rhombohedral BiFeO₃ [R3c, no. 161], (0001)-plane biaxial strain: +1%
functional: DFT-PBEsol
net moment: 0.0 μB per atom
experiment: BiFeO3 (perovskite): saturation moment per atom 0.01 μB (in a saturating field, 5 K, weak ferromagnetism of canted antiferromagnet, epitaxial film, SQUID magnetometry)

YCo2Pb2 [I4/mmm]
functional: RPBE
net moment: 0.3 μB per atom

TaMnSi [P-62m]
functional: r2SCAN+rVV10
net moment: 0.7 μB per atom

CsMn₂P₂ [I4/mmm, no. 139], (001) biaxial strain, ε_∥ = +1.6%, ε_⊥ = 0
functional: DFT (LDA)
net moment: 0.7 μB per atom